DFT-r2SCAN run on MgPd2Sn2 (space group #59) finished: magnetic moment per atom = 0.00 μB per atom
DD-r2SCANH with spin-orbit coupling run on anti-Ruddlesden–Popper Bi2Ca4O finished: calculated bandgap energy = 1.12 eV
DFT-r2SCAN run on Mn2Ga5 (space group P4/mbm), (110) surface finished: surface energy γ = 1.08 J/m^2
HSE06, as a correction to r2SCAN+rVV10 run on roquesite (copper indium sulfide), (110) surface finished: HSE06 ionization potential of the most stable surface = 5.85 eV, depth of the HSE06 conduction band minimum below the vacuum level = 4.45 eV; vs observed: CuInS2 (I-42d): ionisation energy 5.05 eV; CuInS2 (chalcopyrite, I-42d): electron affinity 4.04 eV
DFT-r2SCAN run on Ba3In4O9 (space group R32), (01-15) surface finished: surface energy γ = 0.95 J/m^2
r2SCAN+rVV10 run on La2O4Zn (space group #62) finished: average volume per atom = 17.0 Å³/atom
DFT-r2SCAN run on Y2ScN3 (space group P-3m1) finished: density ρ = 5.40 g cm⁻³, signed distance to the hull of all other phases (positive above) = 52 meV per atom, cohesive energy per atom = 6.42 eV per atom
DFT-r2SCAN run on inverse spinel zinc orthostannate (space group #74) finished: hydrogenic donor ionization energy ED = 33.1 meV, hydrogenic donor radius = 19.7 Å, total (electronic + ionic) dielectric constant ε0 for screening of a point charge = 10.9
DFT-r2SCAN run on CaNi2P2 (space group #139) finished: density ρ = 5.17 g cm⁻³, signed distance to the hull of all other phases (positive above) = -43 meV per atom, cohesive energy per atom = 4.56 eV per atom, DOS at the Fermi level = 0.41 per eV per atom
DFT-r2SCAN run on Ta2Pd9Ag (space group P4/mmm) finished: average volume per atom = 15.3 Å³/atom
DFT-r2SCAN run on MoN2Ti(10-13) (space group #194) finished: work function = 3.60 eV
DFT-r2SCAN run on Co2Lu3Mg (space group #123) finished: density ρ = 9.00 g cm⁻³, signed distance to the hull of all other phases (positive above) = -1 meV per atom, cohesive energy per atom = 4.22 eV per atom, DOS at the Fermi level = 0.41 per eV per atom
rev-vdW-DF2 run on Br4I3SeTa3 (space group #156) finished: calculated bandgap energy = 0.70 eV
r2SCAN+rVV10 run on fluoranil(102) (space group #14) finished: surface energy γ = 0.15 J/m^2
DFT-r2SCAN run on HfMo2O8 (space group P213) finished: depth of the in-gap state of the self-trapped hole = 2.64 eV, energy gain upon hole self-trapping = 0.964 eV
DFT-r2SCAN run on GaO9V3 (space group #15) finished: E_form = -2.40 eV per atom